Simulation summary

- Hg$_2$Cd$_3$SSe$_4$ (R3m, #160), +2% [0001] uniaxial strain: HSE06 theoretical direct band gap 0.535 eV
- Cd7ZnS7Se (R3m): r²SCAN heat of formation -0.80 eV atom⁻¹
- HfSeTe (P3m1, #156): HSE06 theoretical direct band gap 1.318 eV
- YNiIn (P-62m), +1% biaxial strain in the (10-10) plane: r²SCAN density of states N(E) averaged over approximately E$_F$ ± 0.2 eV 0.765 states/eV per atom, mean in-plane stress (negative in compression) 1.255 GPa